DFT results

| Formula | Space group | System | Method | Remark | Result |
|---|---|---|---|---|---|
| orthorhombic RhSi (rhodium monosilicide) | Pnma | Cl at an interstitial site, lowest-energy site, Cl kicks out Si and occupies its site, Cl coordinated by 4 Rh and 3 Si, host Si displaced off-lattice, Cl referenced to gas-phase Cl2 | r2SCAN meta-GGA | not checked against measurements | solution energy (without zero-point energy) 4.97 eV; solution energy (with zero-point energy) 5.01 eV |
| additional molybdenum atom in the amorphous Sc2O3 matrix | - | +4 charge state, average over supercells | DD-PBE0 on r²SCAN geometries | not checked against measurements; a learned potential made the glass; a lower path may be missing | barrier to migrate 10 Å from its lowest site 5.57 eV |
| an O vacancy with added N near the interface of amorphous HfO2 on amorphous SiO2 (model 2) | - | 1.0 Å into the amorphous HfO2 from interface 1 | HSE06 hybrid DFT | one site in one model; this method missed its lab check | transition level above valence band of amorphous HfO2 (+2/0) 1.97 eV; transition level above valence band of amorphous HfO2 (0/-1) 2.01 eV |
| gas-phase dissociative ionization e⁻ + CoCp(CO)(SMe2) → Co(CO)(SMe2) + Cp⁺ + 2 e⁻ | - | - | ωB97M-V//ωB97X-D3(BJ) | not checked against measurements; the double hybrid and the other functionals disagree; a ground state's spin is unsure | thermochemical threshold energy at 0 K 11.37 eV |
| amorphous SiO2 on amorphous InGaZnO4 | - | Zn atom (bonded to 3 O at 1.90 to 2.07 Å and 1 N at 2.00 Å; bonded to the added N; 1.1 Å into the amorphous InGaZnO4 from the interface) at an O vacancy with added N (charge -1; at the interface) in a stack | HSE06 ΔSCF | atoms' shifts narrowly missed their lab check; one small model of the interface; includes a wider rearrangement of the stack | core-level Zn 2p binding-energy shift (relative to the same atom without the defect) -0.39 eV |
| H3PO4-promoted hydrolytic Si-H bond rupture in the Si(GeH3)3-H cluster of SiGe in water | - | 3 additional explicit water molecules, 1 M etchant, direct pathway without adduct formation | r²SCAN-D4/SMD//B3LYP-D4 | this method missed its lab check | Gibbs energy barrier at 25 °C (largest rise from the reactants or any minimum reached first) 132.2 kJ/mol; log10 of the Eyring rate per bond in s⁻¹ (25 °C, 1 mol/L of etchant) -10.4 |
| clean TiN(100) | - | Co atom (bonded to 3 C and H, and to N of the surface) of intact adsorbed CoCp(CO)2, areal coverage of 0.86 per square nanometer | RPBE ΔSCF on r²SCAN+rVV10 geometries | not checked against measurements; partly dissociated, with a bond stretched by over 18%; less sure for a transition metal in a compound | core-level Co 2p3/2 binding-energy shift (relative to Co bonded to 7 C in gaseous CoCp(CO)2, after adding the adsorbate-free surface's work function) -4.43 eV |
| Ti_Ga point defect close to the interface of amorphous Al2O3 on amorphous InGa3Zn2O8 | - | z = 0.4 Å into a-InGa3Zn2O8 (z = 0 at interface 1), bonding neighbors: 4 O | HISS | one site in one model; one charge is only metastable; the glass itself may hold the carrier | transition level above valence band of amorphous InGa3Zn2O8 (+1/0) 3.82 eV |
| beta-trisilicon tetranitride | - | Pd on the Si site, charge 0, spin 1, about C1 symmetry, nucleus: Pd with 4 N at 1.88 to 2.05 Å, part of the defect and with the most spin | r²SCAN on HSE06 geometries | transition-metal guests' couplings missed their lab check; the ground state is unsure; the orbital term is left out, and may be large | axial ¹⁰⁵Pd hyperfine coupling b (A∥ = a + 2b) 13.2 MHz |
| bare monoclinic HfO2(-111) | - | F atom (bonded to 3 Hf of the surface) of reacted ClF3 (split into ClF (on O) and 2 × F (on Hf)), coverage 0.76 per nm² | r²SCAN ΔSCF on r²SCAN+rVV10 geometries | not checked against measurements; other products may be lower | core-level F 1s binding-energy shift (relative to F bonded to Cl in gaseous ClF3, a mean over 3 such atoms) -2.40 eV; initial-state part of the F 1s shift (relative to F bonded to Cl in gaseous ClF3, a mean over 3 such atoms) -1.11 eV; final-state (screening) part of the F 1s shift (relative to F bonded to Cl in gaseous ClF3, a mean over 3 such atoms) -1.29 eV |
| a-Ga-Zn-O (cation ratio Ga:Zn = 5:1) | - | Ga atom (neighbours O at 1.87, 1.88, 1.90, 1.95 and 2.18 Å; nearest metal Ga at 2.91 Å; 6.79 Å from the defect) at an O vacancy (charge +1; the missing O was bonded to 4 Ga; nearest metals Ga at 1.8 Å, Ga at 2.0 Å, Ga at 2.2 Å, Ga at 2.4 Å and Ga at 3.0 Å) | HSE06 on r²SCAN geometries | a learned potential made the glass; this form is never the stable one in HSE06 | net s spin on the atom (in its PAW sphere) 0.005 electrons; net p spin on the atom (in its PAW sphere) 0.004 electrons; net d spin on the atom (in its PAW sphere) 0.001 electrons |
| wurtzite aluminium nitride | P63mc | Li on the Al site adjacent to H at an interstitial site, charge -1, C3v symmetry, local vibrational mode: the 2nd highest of 2, mostly of atoms other than the defect's H and Li, in a phonon gap | r2SCAN meta-GGA | - | share of the mode's kinetic energy (on an Al 2.57 Å from the defect's Li, the 2nd highest in share of 3 such) 0.03; share of the mode's kinetic energy (on an Al 2.57 Å from the defect's Li, the 3rd highest in share of 3 such) 0.02 |
| In2Te3 monolayer in the α-In2Se3 structural family | - | in a form with sixfold metals and the middle anion centred (AbCaB), on its own relaxed lattice | DFT (PBEsol) | not checked against measurements; the gap closes away from the polar form, so it's sensitive to the k-mesh | energy relative to the polar form 59.01 meV per 5-atom cell |
| amorphous In-Zn oxide (In:Zn = 1:1) | - | Zn atom (bonded to 4 O; 2.84 Å from the defect) at interstitial H (charge -1; as H on metal; nearest metals Zn at 1.6 Å, In at 2.0 Å, In at 2.7 Å, Zn at 2.7 Å and Zn at 2.8 Å) | r2SCAN meta-GGA | such values missed their lab check; a learned potential made the glass; usually not the lowest form at this charge; includes a lasting rearrangement of the glass | quadrupole coupling C_Q of ⁶⁷Zn 22.5 MHz; field-gradient asymmetry η 0.74 |
| Ge(111) whose top-layer Ge atoms each carry one Br | - | etch step (*Ge)2GeBr2 + HF(g) → (*Ge)GeBr2F + *GeH (HF breaking the Ge-Ge back bond; once the site has reacted with 1 Br2), cell area 1.25 nm² | r²SCAN+rVV10 | not checked against measurements; an adsorbed atom starts beneath the surface; includes the strain of a crowded layer; its electronic state is in doubt; other bonds change too; the path was followed in a higher electronic state | reaction energy (from the separated reactants to the product) -1.36 eV |
| reactant complex of the gas-phase abstraction Ir(MeCp)(chd) + F → Ir(cyclo[CH2CHCHCHCHCH])(MeCp) + HF | - | doublet; chd: 1,3-cyclohexadiene | PBE0-D3(BJ)//ωB97X-D3(BJ) | not checked against measurements | enthalpy at 298 K relative to the separated reactants -209.4 kJ/mol |
| gas-phase dissociation NbCl5(NCMe) → NbCl5 + MeCN | - | NCMe: acetonitrile | r²SCAN-D4//ωB97X-D3(BJ) | not checked against measurements | bond dissociation energy at 0 K 0.74 eV |
| amorphous In-Ga-Zn oxide (In:Ga:Zn = 1:2:1) | - | O atom (neighbours Ga at 1.84 Å (which has 5 O), Ga at 1.87 Å (4 O), Zn at 2.33 Å (6 O)), defect-free, quenched sample 7, 1 eV broadening, energy scale calibrated to ZnO's measured peak | LAK with a full core hole on r²SCAN geometries | such values missed their lab check; a learned potential made the glass | onset of the O K-edge absorption (where the cross-section reaches 0.25 Mb) 531.87 eV; centroid of the O K-edge absorption (over 528 to 548 eV) 538.34 eV; peak energy of the O K-edge absorption (1st of 2 peaks) 534.0 eV; peak energy of the O K-edge absorption (2nd of 2 peaks) 536.9 eV |
| the reaction (CH3)2NNH2* → N(CH3)2* + NH2* on Rh(111) precovered with 1.9 acac per nm² | - | 1.57 nm² cell, acac: acetylacetonate | harmonic transition-state theory on RPBE//rev-vdW-DF2 | may be too fast, as any rise to the separated fragments isn't counted | log10 of the forward rate constant in s⁻¹ (200 °C) 10.4; log10 of the forward rate constant in s⁻¹ (300 °C) 11.3; log10 of the forward rate constant in s⁻¹ (400 °C) 11.9 |
| reaction Hf(N(CH3)2)4(g) + SiH3N(CH3)2(g) → HfSi(s) + HN(CH3)2(g) + 4 CH3NCH2(g) + 3 H2(g) | - | - | r²SCAN+rVV10//rev-vdW-DF2 | this method missed its lab check, putting depositions too far uphill | electronic reaction energy 5.66 eV; reaction free energy with each gas at 1 bar (200 °C) 1.20 eV; reaction free energy with each gas at 1 bar (300 °C) 0.40 eV; reaction free energy with each gas at 1 bar (400 °C) -0.40 eV |
| clean (100) surface of copper | - | F atom (bonded to C; one of 6 alike) of intact adsorbed hexafluoroacetylacetone (enol), areal coverage of 0.99 per square nanometer | r²SCAN+rVV10 | - | bond length F-C 1.35 Å; height above the adsorbate-free surface's top heavy atom 2.6 Å |
| RhAl | Pm-3m | Pd migration by the vacancy mechanism, on Rh's site, paired with a vacancy of Rh, rich limits set by the pure elements or spontaneous vacancies, ignoring other compounds | RPBE on r²SCAN geometries | the same calculation in r2SCAN missed its lab check; an upper bound; diffusion in real samples may be far faster | activation energy of diffusion with equilibrium vacancies (Rh-rich) 4.60 eV; activation energy of diffusion with equilibrium vacancies (Al-rich) 3.01 eV |
| C-type yttrium(III) oxide | - | Zn on the Y site, charge 0, spin 1/2, on the Y site with 6 O at a mean 2.28 Å, about C1 symmetry, nucleus: Y with 6 O at 2.23 to 2.37 Å, 2.37 Å from the atom with the most spin | r²SCAN on HSE06 geometries | a lower, rearranged state exists | net spin on the atom (in its Voronoi cell) -0.007 electrons |
| V_O in a-In-Sn-O (In:Sn = 9:1) | - | - | r2SCAN meta-GGA | a learned potential made the glass; not checked against measurements; the RPA puts such levels lower in energy; some of its traps are shallow in r2SCAN, and may ionise in a larger cell; leaves out sites that trap nothing; at some sites another trap is over 1 eV lower | standard deviation over sites of the transition level (+2/0) 0.51 eV; standard deviation over sites of the transition level (+2/0, after any downhill hop at each charge) 0.45 eV; standard deviation over sites of the transition level (+2/0, with both charges kept at one site) 0.47 eV |
| β-gallia | - | Al on the Ga site adjacent to Zn on the Ga site, charge +1, spin 1, on the Ga site with 4 O at a mean 1.84 Å and the Ga site with 6 O at a mean 2.00 Å, about C1 symmetry, nucleus: Zn with 4 O at 1.85 to 2.02 Å, part of the defect, 2.02 Å from the atom with the most spin | r²SCAN on HSE06 geometries | - | quadrupole coupling eQVzz/h of ⁶⁷Zn -27.5 MHz; net spin on the atom (in its Voronoi cell) 0.018 electrons |
| clean GaAs(110) surface | - | etch step *GaF + F2(g) → *GaF-F + F (on 1 As), where F is shared with Ga (F2 splitting its F-F bond; once the site has reacted with 1 F2), in-plane cell area of 1.35 nm² | r²SCAN+rVV10 | the molecule first splits at other atoms; the saddle covers only a later part of the step; charges from the smooth valence density | Bader charge of the reacting Ga atom at the transition state 1.19 e; Bader charge of the reacting As atom at the transition state 0.18 e |
| CH3C-covered Al-terminated Ni2Al3(10-11) | - | A = 1.21 nm² | rev-vdW-DF2 | not checked against measurements; the surface itself rearranges | mean formation energy per adsorbate (9.1 per nm², against CH4(g) and H2(g)) 2.13 eV |
| uncharged 180° domain wall in SnS-type GeS monolayer | - | at +2% strain along the armchair axis with the other axis held, started between two rows, two walls per 6 cells | DFT (PBEsol) | not checked against measurements; the wall may be at a saddle, and functionals differ widely | wall energy (negative if stripes are preferred) 77.30 meV/Å; peak polar displacement between the walls as a share of the uniform layer's 0.95 |
| amorphous multicomponent oxide with In, Ga and Zn cations in a mole ratio of 4:2:3 | - | O atom (bonded to 1 Ga and 2 Zn; 2.78 Å from the defect) at an O vacancy holding one H (charge -1; as H on metal; the missing O was bonded to 2 In and 2 Zn; nearest metals In at 1.7 Å, In at 2.1 Å, Zn at 2.3 Å, Zn at 2.3 Å and In at 3.2 Å) | r2SCAN meta-GGA | such values missed their lab check; a learned potential made the glass; metals trap two of the electrons, and in HSE06 such forms are almost never as stable as charge +1 | quadrupole coupling C_Q of ¹⁷O 5.28 MHz; field-gradient asymmetry η 0.82 |
| aqueous cleavage of the B-O bond of B(OH)2-OPO(OH)2 (a cluster model of borophosphosilicate glass) by H3PO4 | - | plus 3 explicit H2O, etchant conc. 1 M, proceeding associatively | PBE0-D3(BJ)/SMD//B3LYP-D4 | this method missed its lab check | Gibbs energy of the reactant complex relative to the separated reactants (25 °C) -11.9 kJ/mol; Gibbs energy of the first transition state relative to the separated reactants (B-O forms and 2 H transfers, 25 °C) 9.9 kJ/mol; Gibbs energy of the first intermediate relative to the separated reactants (adduct, 25 °C) -19.0 kJ/mol; Gibbs energy of the second transition state relative to the separated reactants (H transfer, 25 °C) -20.9 kJ/mol; Gibbs energy of the second intermediate relative to the separated reactants (adduct, 25 °C) -17.9 kJ/mol; Gibbs energy of the third transition state relative to the separated reactants (B-O breaks and H transfer, 25 °C) 5.8 kJ/mol |
| β-ZrF4(100) with one extra ZrF4 unit | - | reaction Zr(NH2)* + F* + NH3(g) → Zr(NH2)2* + HF(g) at the added Zr atom (originally bonded to 6 F), cell area 1.54 nm² | rev-vdW-DF2//r²SCAN+rVV10 | not checked against measurements; a state may be metastable | reaction energy of the ligand's uptake 0.71 eV |
| vacant Ge site near the interface between a SiO2 layer and the underlying Si0.5Ge0.5(001) held at the in-plane lattice constant of Si | - | 3.3 angstroms inside the Si0.5Ge0.5 from interface 2, at a site with 2 Ge and 2 Si bonds | HSE06 hybrid DFT | one site in one model; this method missed its lab check | isotropic Si-29 hyperfine coupling of the atom with the most spin (charge state -1) -317.9 MHz |